First-principles data

HSE06 predicts that a substitutional Cd impurity at the Ti site in cubic perovskite SrTiO3 (chemical potentials referenced to the elemental phases) (remark: a hybrid suits this metal reservoir poorly; not checked against measurements) has a formation energy with Fermi level in mid gap of 8.85 eV, a most stable charge with Fermi level in mid gap of -2 e, a formation energy with Fermi level at valence band top (charge +1) of 10.21 eV, a formation energy with Fermi level at valence band top (charge 0) of 10.55 eV and a formation energy with Fermi level at valence band top (charge -2) of 12.18 eV.

HSE06 predicts that a substitutional Ge impurity at the As site in ordered AlSb0.125As0.875 (F-43m) (ordered alloy, 24g site with 4-fold Al coordination, mean distance 2.47 Å, atoms exchanged with the pure elemental phases) (remark: not checked against measurements) has a formation energy with Fermi level in mid gap of 1.74 eV, a most stable charge with Fermi level in mid gap of -1 e, a formation energy with Fermi level at valence band top (charge 0) of 2.14 eV and a formation energy with Fermi level at valence band top (charge -1) of 2.57 eV.

HSE06 predicts that interstitial Fe in HfZrO4 (P21) (an ordered alloy, with the pure elements as reservoirs) (remark: a lower state may be missing; a hybrid suits this metal reservoir poorly; not checked against measurements) has a formation energy with Fermi level in mid gap of 2.48 eV, a most stable charge with Fermi level in mid gap of 2 e, a formation energy with Fermi level at valence band top (charge +4) of -6.46 eV, a formation energy with Fermi level at valence band top (charge +3) of -5.29 eV, a formation energy with Fermi level at valence band top (charge +2) of -3.25 eV and a formation energy with Fermi level at valence band top (charge +1) of -0.04 eV.

r2SCAN with HSE06 band edges gives Mo in an interstitial position in rhombohedral BaTiO3 (chemical potentials referenced to the elemental phases) (remark: a lower state may be missing; an unsure finite-size correction; the guest may have taken a host atom's site; not checked against measurements) a formation energy with Fermi level in mid gap of 2.44 eV and a most stable charge with Fermi level in mid gap of 6 e.

rev-vdW-DF2 with HSE06 band edges gives a substitutional Ba impurity at the Al site in ordered In0.25Al0.75As (P-43m) (atomically ordered alloy, each species in equilibrium with its pure elemental phase) (remark: not converged with the cell's size; not checked against measurements) a formation energy with Fermi level in mid gap of 1.48 eV and a most stable charge with Fermi level in mid gap of -1 e.

r2SCAN with HSE06 band edges predicts that interstitial Pt in α-Ga2O3 (R-3c) (with the pure elements as reservoirs) (remark: a lower state may be missing; an unsure finite-size correction; the guest may have taken a host atom's site; not checked against measurements) has a formation energy with Fermi level in mid gap of 5.00 eV and a most stable charge with Fermi level in mid gap of 4 e.

rev-vdW-DF2 with HSE06 band edges gives Ar in an interstitial position in hafnon (HfSiO4) (chemical potentials referenced to the elemental phases) (remark: a lower state may be missing; not checked against measurements) a formation energy with Fermi level in mid gap of 7.42 eV and a most stable charge with Fermi level in mid gap of 0.00 e.

rev-vdW-DF2 with HSE06 band edges predicts that a substitutional Rh impurity at the Zn site in ordered Mg0.25Zn0.75Se (P-43m) (atomically ordered alloy, each species in equilibrium with its pure elemental phase) (remark: not checked against measurements) has a formation energy with Fermi level in mid gap of 2.82 eV and a most stable charge with Fermi level in mid gap of 0.00 e.

r2SCAN+rVV10 with HSE06 band edges gives a substitutional N impurity at the S site in ordered GeSe0.25S0.75 (P-1) (ordered alloy, 2i site 3-fold coordinated by Ge, average bond length 2.44 Å, elemental reservoirs) (remark: not checked against measurements) a formation energy with Fermi level in mid gap of 1.43 eV and a most stable charge with Fermi level in mid gap of -1 e.

rev-vdW-DF2 with HSE06 band edges predicts that Pt on Cd's site in zinc-blende CdS (F-43m) (with the pure elements as reservoirs) (remark: not checked against measurements) has a formation energy with Fermi level in mid gap of 2.85 eV and a most stable charge with Fermi level in mid gap of 0.00 e.

rev-vdW-DF2 with HSE06 band edges gives Co on Bi's site in rhombohedral Bi2Te3 (R-3m) (with the pure elements as reservoirs) (remark: not checked against measurements) a formation energy with Fermi level in mid gap of 1.50 eV and a most stable charge with Fermi level in mid gap of 0.00 e.

HSE06 gives a substitutional P impurity at the Mg site in normal spinel MgAl2O4 (chemical potentials referenced to the elemental phases) (remark: not checked against measurements) a formation energy with Fermi level in mid gap of 4.43 eV, a most stable charge with Fermi level in mid gap of 3 e, a formation energy with Fermi level at valence band top (charge +3) of -6.35 eV, a formation energy with Fermi level at valence band top (charge +1) of 2.51 eV, a formation energy with Fermi level at valence band top (charge 0) of 7.79 eV and a formation energy with Fermi level at valence band top (charge -1) of 13.27 eV.